{"formula": "fcc Pt", "case": "-3.6% [001] uniaxial strain", "xc": "HSE06", "remark": "doubtful: the run may have ended in a false, metastable or unconverged electronic or spin state", "density of states within about 0.2 eV of the Fermi energy [states/eV per atom]": 1.294, "average band velocity magnitude at E_F [10⁵ m/s]": 5.797}
{"formula": "ZnSiS", "sg": "P3m1, no. 156", "xc": "vdW-DF-cx", "density of states within about 0.2 eV of the Fermi energy [states/eV per atom]": 0.304, "average band velocity magnitude at E_F [10⁵ m/s]": 8.658}
{"formula": "Co3Ni", "sg": "I4/mmm", "xc": "r2SCAN", "density of states within about 0.2 eV of the Fermi energy [states/eV per atom]": 0.785, "spin polarisation of the electronic states near the Fermi level [%]": -66.42, "largest on-site spin moment [Bohr magnetons]": 1.928}
{"formula": "ZnIrLa", "sg": "P-62m, no. 189", "xc": "HSE06", "density of states within about 0.2 eV of the Fermi energy [states/eV per atom]": 0.370}